Simulation summary

monoclinic rubidium tetrachloroaurate(III) (C2/c), structure relaxed with r2SCAN+rVV10 by PBE0 => calculated E_g (direct) 3.94 eV